amorphous SiO₂ with 4.1 OH/nm², reaction [CHO2]* + Ru(tmm)(CO)3 → [CHO2]Ru(tmm)(CO)2* + CO (Ru(tmm)(CO)3 = tricarbonyl(trimethylenemethane)ruthenium) at a full inhibitor layer of HCOOH (bound by HCOOH + OH* → CHO2* + H2O; 4.1 per nm²), less one molecule per cell,, surface cell area 1.45 nm²; rev-vdW-DF2//r²SCAN+rVV10 (remark: not checked against measurements; an unconfirmed saddle; one patch of a glass that a learned potential made; the slab has a lower form); apparent activation energy relative to the separated reactants: 1.27 eV; activation barrier from the adsorbed state: 1.73 eV